First-principles data

Formula & Case & Method & Remark & Result \\
\hline
the gas-phase ligand exchange MoO2F2 + SiH2Cl2 → MoO2ClF + SiH2ClF & - & PBE0-D3(BJ)//ωB97X-D3(BJ) & not checked against measurements & enthalpy of reaction at 298 K -42.0 kJ mol⁻¹ \\
gas-phase reaction Ru(hfac)2(CO)2 + NH3 → Ru(NH2)(hfac)(CO)2 + Hhfac & hfac: hexafluoroacetylacetonato & PBE0-D3(BJ) & not checked against measurements & reaction enthalpy at 298 K 136.3 kJ mol⁻¹; ΔS$_{rxn}$ at 298 K and 1 bar 68 J/(mol K) \\
bimolecular gas-phase abstraction step CH3 + PtCl2(CO)2 → CH3Cl + PtCl(CO)2 & - & PBE0-D3(BJ)//ωB97X-D3(BJ) & the same calculation in ωB97M-V missed its lab check on transition metals' reaction enthalpies; strong spin-orbit coupling is left out & enthalpy of reaction at 298 K -30.6 kJ mol⁻¹ \\
the gas-phase protolysis MoO2Br2 + HCl → MoO2BrCl + HBr & - & PBE0-D3(BJ)//ωB97X-D3(BJ) & the same calculation in ωB97M-V missed its lab check on transition metals' reaction enthalpies & enthalpy of reaction at 298 K 5.7 kJ mol⁻¹ \\
gas-phase reaction Si(OMe)3(OiPr) → Si(OH)(OMe)3 + propene & - & ωB97M-V//PBE0-D3(BJ) & not checked against measurements & reaction enthalpy at 298 K 63.5 kJ mol⁻¹; free energy change ΔG for the reaction at 298 K, 1 bar 9 kJ mol⁻¹; free energy change ΔG for the reaction at 500 K, 1 bar -31 kJ mol⁻¹; free energy change ΔG for the reaction at 700 K, 1 bar -71 kJ mol⁻¹ \\
the gas-phase reaction Be(NEtMe)2 → Be(NHMe)(NEtMe) + C2H4 & - & r2SCAN-D4//PBE0-D3(BJ) & not checked against measurements & reaction enthalpy at 298 K 88.3 kJ mol⁻¹ \\
the gas-phase ligand exchange TiCl4 + SiH2Cl2 → TiHCl3 + SiHCl3 & - & ωB97M-V//ωB97X-D3(BJ) & not checked against measurements & enthalpy of reaction at 298 K 65.4 kJ mol⁻¹; Gibbs free energy of the products relative to the reactants at 100 °C and 1 bar 60.9 kJ mol⁻¹; Gibbs free energy of the products relative to the reactants at 200 °C and 1 bar 59.6 kJ mol⁻¹; Gibbs free energy of the products relative to the reactants at 300 °C and 1 bar 58.2 kJ mol⁻¹; Gibbs free energy of the products relative to the reactants at 400 °C and 1 bar 56.7 kJ mol⁻¹ \\
gas-phase SiH2Cl2 activation by PtCl2(CO) through oxidative addition to yield Pt(SiH2Cl)Cl3(CO) & - & ωB97M-V//ωB97X-D3(BJ) & this method missed its lab check on transition metals' reaction enthalpies; a species has a lower, rearranged form & enthalpy of reaction at 298 K -26.0 kJ mol⁻¹; Gibbs free energy of the products relative to the reactants at 100 °C and 1 bar 38.5 kJ mol⁻¹; Gibbs free energy of the products relative to the reactants at 200 °C and 1 bar 56.3 kJ mol⁻¹; Gibbs free energy of the products relative to the reactants at 300 °C and 1 bar 74.0 kJ mol⁻¹; Gibbs free energy of the products relative to the reactants at 400 °C and 1 bar 91.5 kJ mol⁻¹ \\
gas-phase reaction AlH2(NEtMe) → AlH2(NHMe) + C2H4 & - & ωB97M(2)//PBE0-D3(BJ) & not checked against measurements & reaction enthalpy at 298 K 78.0 kJ mol⁻¹ \\
GeCl$_4$ + SiCl$_3$ → GeCl$_3$ + SiCl$_4$ (abstraction, gas phase) & - & CCSD(T)//ωB97X-D3(BJ) & - & enthalpy of reaction at 298 K -68.8 kJ mol⁻¹ \\
the gas-phase reaction Ni(iPr-dad)2 → Ni(CH3CH(CH3)NCHCHNCHCH3)(iPr-dad) + CH3 & iPr-dad: 1,4-diisopropyl-1,4-diazabutadiene & rev-vdW-DF2//PBE0-D3(BJ) & not checked against measurements; a ground state's spin is unsure & reaction enthalpy at 298 K 237.5 kJ mol⁻¹ \\
gas-phase ligand exchange between WCl$_5$ and Si$_2$H$_6$ to form WHCl$_4$ and SiH$_3$SiH$_2$Cl & - & PW6B95-D3(BJ)//ωB97X-D3(BJ) & not checked against measurements; strong spin-orbit coupling is left out & enthalpy of reaction at 298 K 3.2 kJ mol⁻¹ \\
the gas-phase reaction IrBr3 + SiH4 → IrHBr2 + SiH3Br & - & ωB97M(2)//PBE0-D3(BJ) & not checked against measurements; a ground state's spin is unsure & reaction enthalpy at 298 K -70.0 kJ mol⁻¹ \\
formation of W(OH)F$_4$I from WOF$_4$ and HI via gas-phase addition & - & PW6B95-D3(BJ)//ωB97X-D3(BJ) & not checked against measurements & enthalpy of reaction at 298 K 11.0 kJ mol⁻¹ \\
gas-phase reaction Sc(MeCp)3 → Sc(cyclo[C(CH2)CHCHCHCH])(MeCp) + cyclo[C(CH3)CHCH2CHCH] & - & ωB97M(2)//PBE0-D3(BJ) & not checked against measurements & reaction enthalpy at 298 K 205.6 kJ mol⁻¹ \\
the gas-phase reaction Te(nPr)2 → TeH(nPr) + propene & - & ωB97M(2)//PBE0-D3(BJ) & not checked against measurements & reaction enthalpy at 298 K 90.9 kJ mol⁻¹ \\
gas-phase reaction Ta(OEt)5 → Ta(OH)(OEt)4 + C2H4 & - & ωB97M-V//PBE0-D3(BJ) & not checked against measurements & reaction enthalpy at 298 K 63.9 kJ mol⁻¹; free energy change ΔG for the reaction at 298 K, 1 bar 15 kJ mol⁻¹; free energy change ΔG for the reaction at 500 K, 1 bar -21 kJ mol⁻¹; free energy change ΔG for the reaction at 700 K, 1 bar -56 kJ mol⁻¹ \\
gas-phase reaction W(OMe)6 + NH3 → W(NH2)(OMe)5 + MeOH & - & ωB97M(2)//PBE0-D3(BJ) & not checked against measurements & reaction enthalpy at 298 K 50.7 kJ mol⁻¹ \\
gas-phase reaction SiClF3 → SiF3 + Cl & - & r2SCAN+rVV10//PBE0-D3(BJ) & - & reaction enthalpy at 298 K 482.6 kJ mol⁻¹ \\
gas-phase reaction Ti(N(CH3)2)4 → Ti(CH3NCH2)(N(CH3)2)2 + HN(CH3)2 & - & CCSD(T)//PBE0-D3(BJ) & not checked against measurements & reaction enthalpy at 298 K 213.5 kJ mol⁻¹ \\
gas-phase reaction InMe2Cl + NH3 → InMe2(NH2) + HCl & - & PBE0-D3(BJ) & not checked against measurements & reaction enthalpy at 298 K 121.5 kJ mol⁻¹; ΔS$_{rxn}$ at 298 K and 1 bar 4 J/(mol K) \\
gas-phase reaction CH2CCHC(CH2)OH → CH2CCHCCH + H2O & - & ωB97M-V//PBE0-D3(BJ) & not checked against measurements & reaction enthalpy at 298 K 133.1 kJ mol⁻¹ \\
gas-phase reaction Al(N(CH3)2)(C2H5)2 → AlH(C2H5)2 + CH3NCH2 & - & rev-vdW-DF2//PBE0-D3(BJ) & not checked against measurements & reaction enthalpy at 298 K 175.6 kJ mol⁻¹ \\
gas-phase reaction Ni(MeCp)2 + H2 → Ni(MeCp)H + MeCpH & - & ωB97M-V//PBE0-D3(BJ) & not checked against measurements; unsure, as CCSD(T) disagrees & reaction enthalpy at 298 K 149.0 kJ mol⁻¹; free energy change ΔG for the reaction at 298 K, 1 bar 130 kJ mol⁻¹; free energy change ΔG for the reaction at 500 K, 1 bar 116 kJ mol⁻¹; free energy change ΔG for the reaction at 700 K, 1 bar 102 kJ mol⁻¹ \\
gas-phase oxidative addition Mo(CH2CHCH2)Cp(CO) + HCl → MoH(CH2CHCH2)CpCl(CO) & - & ωB97M-V//ωB97X-D3(BJ) & this method missed its lab check on transition metals' reaction enthalpies; a species has a lower, rearranged form & enthalpy of reaction at 298 K -116.0 kJ mol⁻¹; Gibbs free energy of the products relative to the reactants at 100 °C and 1 bar -58.3 kJ mol⁻¹; Gibbs free energy of the products relative to the reactants at 200 °C and 1 bar -42.6 kJ mol⁻¹; Gibbs free energy of the products relative to the reactants at 300 °C and 1 bar -27.0 kJ mol⁻¹; Gibbs free energy of the products relative to the reactants at 400 °C and 1 bar -11.4 kJ mol⁻¹ \\
gas-phase oxidative addition Rh(MeCp) + SiH2Cl2 → RhH(SiHCl2)(MeCp) & - & r2SCAN-D4//ωB97X-D3(BJ) & the same calculation in ωB97M-V missed its lab check on transition metals' reaction enthalpies & enthalpy of reaction at 298 K -257.6 kJ mol⁻¹ \\
gas-phase reaction SnH3(NHMe) → SnH4 + HN=CH2 & - & ωB97M(2)//PBE0-D3(BJ) & not checked against measurements & reaction enthalpy at 298 K 92.7 kJ mol⁻¹ \\
vapor-phase reaction of the amidinate Ir(Me-amd)(CO) with SiH$_4$ yielding IrH(Me-amd)(SiH$_3$)(CO) & Me-amd: N,N'-dimethylacetamidinate & r2SCAN-D4//ωB97X-D3(BJ) & the same calculation in ωB97M-V missed its lab check on transition metals' reaction enthalpies & enthalpy of reaction at 298 K -244.5 kJ mol⁻¹ \\
gas-phase reaction HfCp2Cl2 + HF → HfCp2FCl + HCl & - & CCSD(T)//PBE0-D3(BJ) & - & reaction enthalpy at 298 K -11.6 kJ mol⁻¹ \\
the gas-phase reaction Ir(EtCp)(cod) → IrH(cod) + cyclo[C(CHCH3)CHCHCHCH] & cod: 1,5-cyclooctadiene & CCSD(T)//PBE0-D3(BJ) & not checked against measurements & reaction enthalpy at 298 K 350.8 kJ mol⁻¹ \\
gas-phase reaction Zn(C2H5)Br → ZnBr + C2H5 & - & ωB97M(2)//PBE0-D3(BJ) & not checked against measurements & reaction enthalpy at 298 K 290.2 kJ mol⁻¹ \\
the gas-phase reaction SiH3(CH2Ph) → SiH2 + toluene & - & ωB97M(2)//PBE0-D3(BJ) & - & reaction enthalpy at 298 K 228.2 kJ mol⁻¹ \\